Formula; Case; Theory; ²⁷Al nuclear quadrupole coupling constant (NQCC) [MHz]; Integrated spin magnetization in the atom's Voronoi volume [electrons]
AlN; Na-for-Al substitution (Na_Al), charge -1, spin 1/2, about Cs symmetry, nucleus: Al with 4 N at 1.88 to 1.90 Å, 4.57 Å from the atom with the most spin, mean of 2 alike; r2SCAN on HSE06 geometries; -2.18; 0.004